First-principles data

formula  method  remark  single-step barrier height in enthalpy at 298 K [kJ/mol]
gas-phase reaction SiH3(NEt2) → SiH(NEt2) + H2  ωB97M(2)//PBE0-D3(BJ)  the same calculation in ωB97M-V missed its lab check  258.9